First-principles data

Task: estimate the DFT (PBEsol) result for a (110) thin film of SnCaSr (approximately 11 Å thick, with Pb on the outermost Ca sites).
Answer: ionization energy 3.62 eV

Q: What does HSE06 hybrid DFT give for Al2CaTe4 (I422, No. 97)?
A: The computed smallest direct gap is 2.179 eV.

Task: estimate the PET-MAD-S 1.6 (machine-learned potential) result for I substituting for Se (site 2 of 2) in Pb6SSe2Te3 (P3m1) (1 in 8).
Answer: substitution energy 0.31 eV

Task: estimate the rVV10 result for a bromine-for-sulfur substitution (site 4 of 4) in VWTa2S8 (P-6m2, No. 187) (1-in-24 replacement).
Answer: density of states within about 0.4 eV of the Fermi level 0.526 states/eV per atom, spin polarisation near the Fermi level -9.64 % and largest spin moment on one atom 0.872 μB

Q: What does SevenNet-0 (machine-learned potential) give for Ni7Pt5 (C2/m, No. 12)?
A: The volume is 13.0 Å³ per atom.

Task: estimate the r2SCAN+SOC result for a niobium-for-tantalum substitution (site 4 of 4) in Cr2Ta4C3 (P3m1, No. 156) (1-in-16 replacement).
Answer: density of states within about 0.4 eV of the Fermi level 0.408 states/eV per atom

Task: estimate the PET-OMAD-S (machine-learned potential) result for a neutral platinum-on-aluminum antisite in Al3Cu2PtZr3 (P31m, No. 157) (27-atom supercell, elemental reference states).
Answer: formation energy -0.27 eV

Task: estimate the DFT-LDA result for BiSbSe4 (P-1) (remark: doubtful: it includes the strain energy of another functional's geometry).
Answer: formation energy -0.20 eV per atom